Calculated properties

According to PET-OMat-S (machine-learned potential), SnZrSe2S2 (space group C2, no. 5) (1/1 superlattice) has a formation energy of -0.71 eV atom⁻¹.
According to MACE-MPA-0 (machine-learned potential), Mn2Ir5Rh5 (space group Pmmm) (1 + 1 superlattice) has a formation energy of -0.11 eV atom⁻¹.
According to MACE-MPA-0 (machine-learned potential), CoCr3NbTa (space group P2/c, no. 13) (2/2 superlattice) has a formation energy of -0.10 eV atom⁻¹.
At the HSE06 level, Pd3S (space group Cmcm) shows a formation energy of -0.40 eV atom⁻¹.
At the r2SCAN+rVV10 level, CuNiPtFe (space group I-4m2, no. 119) (remark: doubtful: it includes the strain energy of another functional's geometry) shows a formation energy of -0.20 eV atom⁻¹.
At the r2SCAN+rVV10 level, RbF (space group Cmcm) shows a formation energy of -2.90 eV atom⁻¹. As measured, RbF (Fm-3m) has a formation enthalpy of -557.7 kJ/mol (298 K).
At the r2SCAN level, Al3PtCo2 (space group P4/mmm, no. 123) shows a formation energy of -0.69 eV atom⁻¹.
According to MACE-MPA-0 (machine-learned potential), NiCoPdPt3Si3Ge3 (space group P1, no. 1) (2/2 superlattice) has a formation energy of -0.39 eV atom⁻¹.